compound  space group  functional  remark  ΔH_f [eV/atom]
silver lithium oxide (AgLi7O4)  R-3m, no. 166  DFT (PBEsol)  doubtful: it includes the strain energy of another functional's geometry  -1.42